Simulation summary

VNbB2 [Pm, monoclinic] | PET-MAD-S 1.6 (machine-learned potential) | energy relative to the composition-weighted average of NbB and VB in their Cmcm forms: 64.38 meV/atom